First-principles data

Formula & Symmetry & System & Theory & E_vac − E_CBM [eV] \\
\hline
tetragonal ordered In₀.₅Al₀.₅Sb(001) surface & I4̄2d, tetragonal & half a layer of Sb termination above InAl, from the bulk band edges & HSE06 & 3.7 \\
hexagonal Mn₂Ba₂Sb₂O(0001) surface & P6₃/mmc, hexagonal & Mn termination above Sb, from the bulk band edges & HSE06 & 3.5 \\
monoclinic mercury tungstate(111) surface & C2/c, monoclinic & O termination above O and O, from the bulk band edges & HSE06 & 4.5 \\
monoclinic dicalcium hexaborate(001) surface & P2₁/c, monoclinic & BO (out of BO₂) termination above B, O (out of BO₂), O, BO, BO, CaO₂, 2 O, BO, Ca, BO, BO, Ca, BO, 2 O, CaO₂, BO, BO, O and BO₂, from the bulk band edges & HSE06 & 1.1 \\
half-Heusler IrTiSb(111) surface & F4̄3m, cubic & Sb termination above Ir, from the bulk band edges & HSE06 & 3.3 \\
tetragonal AgSrSF(101) surface & P4/nmm, tetragonal & S termination above AgF, from the bulk band edges & r2SCAN & 3.7 \\
rhombohedral Zr₇Cs₃BCl₂₀(101̄1) surface & R3̄c, rhombohedral & Cl (out of ZrCl₃) termination above 2 Cl (out of ZrCl₄), ZrCl (out of ZrCl₃), Cl, Zr, Cl, 2 Cl and Zr, from the bulk band edges & r2SCAN+rVV10 & 3.7 \\
trigonal Ga₂Mg₂Se₃S₂(0001) surface & P3̄m1, trigonal & Se termination above Ga, from the bulk band edges & HSE06 & 3.8 \\
orthorhombic strontium metasilicate(010) surface & P2₁2₁2₁, orthorhombic & O termination above O, from the bulk band edges & HSE06 & 2.4 \\
orthorhombic scandium tantalate(010) surface & Pnc2, orthorhombic & O termination above O and ScTa, from the bulk band edges & HSE06 & 4.5 \\
orthorhombic lithium titanyl phosphate(001) surface & Pnma, orthorhombic & half a layer of O termination above Ti, O, P, O, Li₂O₂, O, P, O, Ti and 4 O, from the bulk band edges & HSE06 & 2.6 \\
Sb2F7 & P21/m & (011) surface, ending in 2 F over F, from the bulk band edges & HSE06 & 3.8 \\